Computed values

Calculations on a Li-for-Sn substitution (Li$_\text{Sn}$) in SnScSe$_{2}$I (space group I-4m2) (on 1 of 5 sublattice sites) with GGA-PBE yield an a-axis lattice constant of 4.464 Å, a c-axis length of 16.58 Å, a mean dopant–neighbour distance over the 6 closest atoms of 2.993 Å and a relative change in mean atomic volume of -3.474 %.

With DFT-LDA, we obtain for the (11-20) surface of CuPt-ordered Ga2PAs (space group R3m) (7.8 Å film) (remark: doubtful: it includes the strain energy of another functional's geometry) a specific surface energy of 0.89 J/m2.

Calculations on an isolated sheet of Si$_{3}$H (space group P-3m1) (layer count 2) with LAK yield an E$_{vac}$ − E$_{CBM}$ of 3.43 eV.

With GGA-PBE, we obtain for CaHCl (11-20) (space group P6$_{3}$/mmc) (3.8 Å thick film) a height difference between the highest and lowest nuclei in the film of 2.436 Å and a closest atom–atom distance of 2.124 Å.

Calculations on Cd$_{2}$P$_{3}$I (0 0 1) (space group C2/c) (11.1 Å thick film) with GGA-PBE (remark: doubtful: it includes the strain energy of another functional's geometry) yield a specific surface energy of 0.57 J/m2.

Calculations on MgK$_{2}$Cl$_{4}$ (1 0 0) (space group I4/mmm) (9.8 Å thick film) with HSE06@PBE yield a computed smallest direct gap of 6.246 eV.

With GGA-PBEsol, we obtain for BeZrSi (space group P6$_{3}$/mmc) an a-axis lattice constant of 3.715 Å and a c-axis length of 7.158 Å. Measurements on it find a = 3.71, c = 7.19 Å (filled NiAs type, X-ray diffraction).

With GGA-PBEsol, we obtain for WMoN (space group I-4m2) a near-Fermi-level density of states (DOS, window half-width ≈ 0.4 eV) of 0.613 states/eV per atom.

With GGA-PBEsol, we obtain for ZnLi$_{2}$Si$_{3}$ (11-20) (space group P3m1) (6.1 Å thick film) a near-Fermi-level density of states (DOS, window half-width ≈ 0.2 eV) of 0.367 states/eV per atom.

Calculations on ScInGaAlS6 (space group R3) with PW91 (remark: doubtful) yield an average electron effective mass of 0.79 mₑ.

With PBE+D3(BJ), we obtain for an isolated sheet of In$_{4}$Se$_{3}$S (space group Pm) (1L) a formation energy from the elements of -0.44 eV atom⁻¹.

Calculations on a neutral P antisite on the Ga site (P$_\text{Ga}$) in Ga$_{3}$AlP$_{4}$ (space group P-43m) (periodic cell with 32 atoms) with PBE0@PBE yield a computed max. energy gap near E$_{F}$ of 1.085 eV and a computed energy separation between the highest filled and lowest empty states of 1.073 eV.

Calculations on a S-for-N substitution (S$_\text{N}$) in NbN (space group I4$_{1}$md) (on 1 of 18 sublattice sites) with PET-OMat-S (machine-learned potential) yield a substitutional energy of 2.05 eV.

With GGA-PBEsol, we obtain for NiS (1 0 1) (space group P4$_{2}$/mmc) (8.5 Å thick film) (remark: doubtful: the gap is so narrow that the bands may be crossed or inverted) a computed smallest direct gap of 0.161 eV.

With GGA-PBE, we obtain for CuAl (11-20) (space group R-3m) (4.2 Å thick film) a workfunction of 4.52 eV.

With SevenNet-l3i5 (machine-learned potential), we obtain for antiperovskite InCo$_{3}$N an average volume per atom of 11.4 A^3/atom.

With GGA-PBE, we obtain for Ga$_{3}$Al$_{2}$ScAs$_{6}$ (space group P31m) a formation energy from the elements of -0.44 eV atom⁻¹.

With GGA-PBEsol, we obtain for a Ga-for-Zn substitution (Ga$_\text{Zn}$) in ZnCd$_{2}$STe$_{2}$ (space group P3m1) (on 1 of 4 sublattice sites) an a-axis lattice constant of 4.347 Å, a c-axis length of 10.66 Å, a mean dopant–neighbour distance over the 4 closest atoms of 2.703 Å and a relative change in mean atomic volume of 1.613 %.

With GGA-PBEsol, we obtain for a neutral Y vacancy in rock-salt YBi (space group Fm-3m) (32-atom cell) an avg. 1NN radial relaxation around the defect (+ outward, − inward) of -0.072 Å and a maximum atomic displacement in the host lattice of 0.072 Å.

With HSE06@PBE, we obtain for an isolated sheet of Zr$_{4}$N$_{4}$Cl$_{3}$Br (remark: doubtful) an ionization energy of 7.20 eV.

Calculations on a neutral Se vacancy in Ge4S2SeTe (space group Pm) (32-atom cell, from the pure elements) with r2SCAN+rVV10 (remark: doubtful: it includes the strain energy of another functional's geometry) yield a ΔE$_{f}$ of 2.48 eV.

Calculations on B2 RuSc (space group Pm-3m) with PET-OMat-S (machine-learned potential) yield a polycrystalline P-wave velocity of 5.176 km/s, a transverse wave speed c$_{T}$ in a polycrystalline solid of 2.463 km/s and a θ$_{D}$ from elastic constants of 323.7 K.

With GGA-PBEsol, we obtain for a neutral As vacancy (V$_\text{As}$) (site 1 of 2) in In$_{5}$As$_{2}$Sb$_{3}$ (space group Cm) (supercell size: 30 atoms, reference: pure elements) (remark: doubtful) a ΔE$_{f}$ of 2.00 eV.

Calculations on the (010) surface of cotunnite (PbCl2) (space group Pnma) (4.5 Å film) with DFT-LDA (remark: doubtful: it includes the strain energy of another functional's geometry) yield a specific surface energy of 0.31 J/m2.